crystal; space group; case; method; remark; result
Y2Al; I4/mcm; at the lattice parameters of Y2Ga; HSE06 hybrid DFT; -; density of states within about 0.2 eV of the Fermi level 1.080 states/eV per atom
TiPtAg; I4mm; -; HISS; -; "density of states within about 0.2 eV of the Fermi level 0.267 states/eV per atom; mean Fermi velocity 5.996 10⁵ m/s"
yttrium dicarbide; C2/m; -; HSE06 hybrid DFT; -; density of states within about 0.2 eV of the Fermi level 0.071 states/eV per atom
La6LuScO2; Fm-3m; +1% equibiaxial strain in (001); HSE06 hybrid DFT; -; "density of states within about 0.2 eV of the Fermi level 0.682 states/eV per atom; energy relative to the unstrained cell 1.597 meV/atom; mean in-plane stress, positive in tension 0.890 GPa"
L11 PtCu; R-3m; +3% biaxial strain in the (11-20) plane; MS1; -; "density of states within about 0.2 eV of the Fermi level 0.437 states/eV per atom; mean Fermi velocity 7.441 10⁵ m/s; energy relative to the unstrained cell 26.66 meV/atom; mean in-plane stress, positive in tension 11.71 GPa"
CaMgYZn; P4mm; -; GGA-PBEsol; doubtful; density of states within about 0.2 eV of the Fermi level 0.863 states/eV per atom
MoSi2-type Au2Al; -; +1.6% [110] uniaxial strain, lateral dimensions fixed; r²SCAN+D3(BJ)-ATM; -; "density of states within about 0.2 eV of the Fermi level 0.229 states/eV per atom; mean Fermi velocity 12.21 10⁵ m/s; energy relative to the unstrained cell 2.540 meV/atom; uniaxial stress, positive in tension 3.012 GPa"
VCu3; Pm-3m; -; rSCAN; -; "density of states within about 0.2 eV of the Fermi level 0.519 states/eV per atom; mean Fermi velocity 4.117 10⁵ m/s; spin polarisation near the Fermi level -8.47 %; largest spin moment on one atom 2.352 μB"
InPSnS; R3m; -; GGA-PBEsol; -; "density of states within about 0.2 eV of the Fermi level 0.157 states/eV per atom; mean Fermi velocity 4.713 10⁵ m/s"
CoPt8; I4/mmm; -0.75% equibiaxial strain in (001); DFT-LDA; -; "density of states within about 0.2 eV of the Fermi level 1.482 states/eV per atom; spin polarisation near the Fermi level -35.17 %; largest spin moment on one atom 2.047 μB"
TiPd4; I4/m; -; GGA-PBEsol; -; "density of states within about 0.2 eV of the Fermi level 1.000 states/eV per atom; shear modulus (Hill average) 66.04 GPa; Young's modulus (Hill average) 178.6 GPa; elastic constant C11 276.6 GPa; elastic constant C12 145.5 GPa; elastic constant C13 178.6 GPa"
HgHf2Ti; P4/mmm; at the lattice parameters of MgHf2Ti; r²SCAN+SOC; doubtful; density of states within about 0.2 eV of the Fermi level 0.805 states/eV per atom
BaSrPd2Ga2; P-3m1; -; r²SCAN+SOC; -; density of states within about 0.2 eV of the Fermi level 0.638 states/eV per atom
Zr4CN2O; P2/m; at the lattice parameters of Ti4CN2O; TM; -; density of states within about 0.2 eV of the Fermi level 0.260 states/eV per atom
Ba2CdSbO6; Fm-3m; -; WC; -; density of states within about 0.2 eV of the Fermi level 0.951 states/eV per atom
Nb2Mo2CN3; P2/m; -; vdW-DF3-opt2; -; density of states within about 0.2 eV of the Fermi level 0.276 states/eV per atom